Calculations on Hf2N2O (#12) with DFT (r2SCAN) yield a unit-cell edge length a of 13.59 Å, a unit-cell parameter b of 3.239 Å, a cell length c of 8.124 Å and a β (conventional cell) of 100.4 °.

With DFT (r2SCAN), we obtain for niobium replacing silicon in Fe5Si3 (#193) (substituted fraction x = 1/12) (remark: doubtful: the cells may differ in a second way, such as a distortion that only some of them made, so their differences needn't come from the stated change) a unit-cell edge length a of 6.768 Å, a cell length c of 4.687 Å, an average distance from the impurity site to the 11 nearest atoms of 2.576 Å and a ΔV/V (per-atom volumes) of 2.856 %.

Calculations on Rh2PuSi2 (#139) with DFT (PBEsol) (remark: not the ground state) yield a unit-cell edge length a of 3.996 Å and a cell length c of 10.07 Å.

Calculations on tin replacing aluminum (site 3 of 4) in Al8Hf3Sc (#156) (substituted fraction x = 1/24) with DFT (r2SCAN) yield a unit-cell edge length a of 5.261 Å, a cell length c of 8.727 Å, an average distance from the impurity site to the 6 nearest atoms of 2.737 Å and a ΔV/V (per-atom volumes) of 1.071 %.

With DFT (r2SCAN), we obtain for iodine replacing tellurium (site 1 of 5) in Cd4Mg2SeTe5 (#156) (substituted fraction x = 1/15) a unit-cell edge length a of 4.608 Å, a cell length c of 22.35 Å, an average distance from the impurity site to the 4 nearest atoms of 3.075 Å and a ΔV/V (per-atom volumes) of 1.984 %.

Calculations on carbon replacing sulfur in InS (#58) (with 12.5% carbon) with hybrid DFT (HSE06) yield a unit-cell edge length a of 5.080 Å, a unit-cell parameter b of 10.33 Å, a cell length c of 3.909 Å, an average distance from the impurity site to the 3 nearest atoms of 2.223 Å and a ΔV/V (per-atom volumes) of 0.392 %.

With DFT (r2SCAN), we obtain for phosphorus replacing carbon in Rh6Mg2C (#225) (substituted fraction x = 1/4) a unit-cell edge length a of 7.932 Å, an average distance from the impurity site to the 6 nearest atoms of 2.178 Å and a ΔV/V (per-atom volumes) of 2.757 %.

Calculations on bromine replacing chlorine (4-fold site) in RbCl3 (#166) (substituted fraction x = 1/24) with DFT (r2SCAN) yield a unit-cell edge length a of 5.404 Å, a cell length c of 21.05 Å, an average distance from the dopant atom to the nearest neighboring atom of 2.374 Å and a ΔV/V (per-atom volumes) of 0.939 %.